## La2Y3LuO9 (space group P3m1), -1.6% biaxial strain in the (10-10) plane
HSE results
unit-cell parameter c: 17.51 Å
mass density: 6.739 g/cm³
mean distance to the closest neighbouring atom: 2.295 Å
shortest O–neighbor distance in the first coordination shell: 2.209 Å
longest O–neighbour distance in the first coordination sphere: 3.182 Å
strain perpendicular to the (10-10) plane: 2.430 %

## MoAu5 (space group P-62m), -1% biaxial strain in the (0001) plane
GGA-PBEsol results
density of states N(E) averaged over approximately EF ± 0.2 eV: 0.469 states/eV per atom
spin polarisation in the vicinity of the Fermi level: 13.75 %
maximum local spin moment: 0.708 μB
energy difference ΔE with respect to the unstrained lattice: 3.562 meV per atom
average in-plane normal stress (+ tensile, − compressive): -3.677 GPa

## hexagonal Ta4SnC2Se (space group P-6m2, #187)
WC results
density of states N(E) averaged over approximately EF ± 0.2 eV: 0.376 states/eV per atom

## tetragonal Co5Al4Sn (space group P4/mmm, #123)
PET-OMat-S (machine-learned potential) results
Hill-averaged shear modulus GH: 77.69 GPa
Young's modulus (Voigt–Reuss–Hill average): 201.0 GPa
elastic constant C11: 244.1 GPa
elastic constant C12: 112.9 GPa
elastic constant C13: 125.8 GPa
elastic constant C33: 244.3 GPa

## orthorhombic La4PdAg3 (space group Pmm2, #25)
HSE results
softest optical mode frequency at q = 0 (negative if unstable): 18.13 1/cm

## triclinic In2AlGa3Se6 (space group P-1, #2), P-1 site ordering, fraction of unlike pairs = 40%
rev-vdW-DF2 results
cell volume per atom: 26.5 Å³ per atom

## Zr2GeC MAX phase, (0001)-plane biaxial strain: +0.75%
WC results
density of states N(E) averaged over approximately EF ± 0.2 eV: 0.377 states/eV per atom

## trigonal TaMo3S7Se (space group P3m1, #156)
r²SCAN results
calculated electronic band gap: 0.00 eV

## Bi2Sb4O8BrCl (space group I4/mmm)
GGA-PBEsol results
directionally averaged hole effective mass (harmonic mean): 0.713 m_e
Hill-averaged shear modulus GH: 39.32 GPa
Young's modulus (Voigt–Reuss–Hill average): 100.8 GPa
elastic constant C11: 211.9 GPa
elastic constant C12: 45.07 GPa

## Sc2Y2GaN5 (space group R-3m)
PET-OMat-S (machine-learned potential) results
compression modulus: 172 GPa

## AgCuNiSn (space group Pmmm)
HSE results
remark: doubtful: it includes the strain energy of another functional's geometry
E_f: -0.01 eV atom⁻¹

## alpha-boron oxide, ε_[0001] = -1.5%, uniaxial
r²SCAN results
remark: doubtful
directionally averaged hole effective mass (harmonic mean): 3.653 m_e

## tetragonal MgPt8 (space group I4/mmm, #139)
MACE-MPA-0 (machine-learned potential) results
softest optical mode frequency at q = 0 (negative if unstable): 76.79 1/cm

## Pb3Sn2MgS6 (space group C2/m)
r²SCAN results
E_f: -0.73 eV atom⁻¹

## tetragonal BaZnPb2 (space group I4/mmm, #139)
HSE results
density of states N(E) averaged over approximately EF ± 0.2 eV: 0.404 states/eV per atom

## monoclinic CBr3F3Ge (space group C2/m, #12)
r2SCAN+D3(BJ)-ATM results
E_f: -1.28 eV atom⁻¹